Computed values

formula & system & method & remark & segregation energy ΔE_seg from a bulk Cu substitutional site (negative if bound) [eV] \\
\hline
S at the Σ13 (431)[-111] symmetric tilt grain boundary in fcc Cu & X_Cu substitutional at the GB, distance to GB plane 2.2 Å, one X atom per 0.98 nm² & r²SCAN & this method missed its lab check & -0.73 \\